We ran r²SCAN+rVV10 on ScTi₃Se₆S₂ (P3̄m1) and found that its density is 4.62 g/cm³, its energy above competing phases is 69 meV/atom, its cohesive energy is 4.83 eV/atom and its states at Fermi level is 0.23 per eV per atom.
We ran r²SCAN+U+rVV10 on FeWBr₃Cl₃ (Pmma) and found that its density is 4.50 g/cm³ and its energy above competing phases is 74 meV/atom.
We ran DFT-r2SCAN on Ta₂Ir₅Si (P4/mmm) and found that its density is 18.38 g/cm³, its energy above competing phases is 140 meV/atom, its cohesive energy is 7.67 eV/atom and its states at Fermi level is 0.47 per eV per atom.
When Cu₃Nb₂N₃S (Amm2) is calculated with r²SCAN+rVV10, the density is 7.31 g/cm³, the energy above competing phases is 239 meV/atom, the cohesive energy is 5.33 eV/atom and the states at Fermi level is 0.32 per eV per atom.
When RuNbO₅ (P2/c) is calculated with r²SCAN+rVV10, the density is 5.83 g/cm³, the energy above competing phases is 23 meV/atom and the cohesive energy is 5.94 eV/atom.
We ran DFT-r2SCAN on rhombohedral BaCeO₃ (R3̄c) and found that its density is 6.29 g/cm³, its energy above competing phases is -36 meV/atom and its cohesive energy is 6.33 eV/atom. Experimentally, BaCeO3 (tetragonal) has a density of 6.363 g/cm³.
When Cr3CoB2 (Fmm2) (no spin) is calculated with DFT-r2SCAN, the density is 7.30 g/cm³, the cohesive energy is 4.78 eV/atom and the states at Fermi level is 0.491 per eV per atom.
When Al2Si2O7 (C2/m) is calculated with DFT-r2SCAN, the density is 3.43 g/cm³, the energy above competing phases is 81 meV/atom and the cohesive energy is 6.38 eV/atom. Experimentally, Al2Si2O7 (metakaolinite) has a density of 2.6 g/cm³ (298 K).